{"formula": "ushkovite (MgFe2(PO4)2(OH)2·8H2O)", "xc": "r²SCAN+U", "mean Bader charge (Mg) [e]": 1.79, "mean Bader charge (Fe) [e]": 2.03, "mean Bader charge (H) [e]": 0.63, "mean Bader charge (P) [e]": 3.88, "mean Bader charge (O) [e]": -1.39}
{"formula": "SrMgZn11", "sg": "No. 12", "xc": "DFT-r2SCAN", "mean Bader charge (Sr) [e]": 1.29, "mean Bader charge (Mg) [e]": 1.52, "mean Bader charge (Zn) [e]": -0.26}
{"formula": "Na4Sc3AlS8", "sg": "No. 166", "xc": "DFT-r2SCAN", "mean Bader charge (Na) [e]": 0.86, "mean Bader charge (Sc) [e]": 1.89, "mean Bader charge (Al) [e]": 2.35, "mean Bader charge (S) [e]": -1.43}
{"formula": "Ca2Pd3As5", "sg": "No. 72", "xc": "DFT-r2SCAN", "mean Bader charge (Ca) [e]": 1.47, "mean Bader charge (Pd) [e]": -0.37, "mean Bader charge (As) [e]": -0.36}
{"formula": "La5IrSb2", "sg": "Pnma", "xc": "r²SCAN+rVV10", "mean Bader charge (La) [e]": 1.18, "mean Bader charge (Ir) [e]": -2.35, "mean Bader charge (Sb) [e]": -1.78}
{"formula": "BaCaBi", "sg": "No. 139", "xc": "r²SCAN+rVV10", "mean Bader charge (Ba) [e]": 1.19, "mean Bader charge (Ca) [e]": 1.18, "mean Bader charge (Bi) [e]": -2.01}
{"formula": "HfNbS4", "sg": "No. 10", "xc": "r²SCAN+rVV10", "mean Bader charge (Hf) [e]": 2.15, "mean Bader charge (Nb) [e]": 1.91, "mean Bader charge (S) [e]": -1.02}
{"formula": "CoSi4", "sg": "P3121", "xc": "DFT-r2SCAN", "mean Bader charge (Co) [e]": -0.88, "mean Bader charge (Si) [e]": 0.22}
{"formula": "PdAgZn4", "sg": "No. 216", "xc": "DFT-r2SCAN", "mean Bader charge (Pd) [e]": -0.42, "mean Bader charge (Ag) [e]": -0.05, "mean Bader charge (Zn) [e]": 0.12}
{"formula": "MgV6O15", "sg": "Cm", "xc": "r²SCAN+U", "mean Bader charge (Mg) [e]": 1.80, "mean Bader charge (V) [e]": 2.28, "mean Bader charge (O) [e]": -1.03}
{"formula": "Li2Fe3SbO8", "sg": "No. 186", "xc": "r²SCAN+U", "mean Bader charge (Li) [e]": 0.90, "mean Bader charge (Fe) [e]": 1.92, "mean Bader charge (Sb) [e]": 3.03, "mean Bader charge (O) [e]": -1.32}
{"formula": "CaCu9Zn2", "sg": "No. 141", "xc": "DFT-r2SCAN", "mean Bader charge (Ca) [e]": 1.44, "mean Bader charge (Cu) [e]": -0.18, "mean Bader charge (Zn) [e]": 0.09}